Calculated properties

Calculations on BBr3 (P63/m) with r2SCAN+rVV10 yield an average electron effective mass of 2.30 m₀.
Calculations on Ca3Cu2O4I2 (I4/mmm) with r2SCAN+rVV10 yield an average electron effective mass of 1.10 m₀.